YCoGa5 (P4/mmm, tetragonal) (compare: unasked) was studied in DFT (LDA), where its volume in LDA equals 16.10 Å³ per atom and its formation energy in LDA equals -0.536 eV per atom.
Lu7Cr5O18 (P21/c, monoclinic) (compare: mixture) was studied in DFT (LDA), where its volume in LDA equals 10.43 Å³ per atom, its formation energy in LDA equals -3.169 eV per atom and its largest moment on an atom in LDA equals 2.17 μB.
Li2Cr2Si2O11 (P1, triclinic) (compare: mixture) was studied in DFT (LDA), where its volume in LDA equals 13.35 Å³ per atom and its formation energy in LDA equals -2.460 eV per atom.
CsMnTe2 (I-4m2) (compare: mixture) was studied in DFT (LDA), where its volume in LDA equals 33.31 Å³ per atom, its formation energy in LDA equals -0.310 eV per atom and its largest moment on an atom in LDA equals 3.51 μB.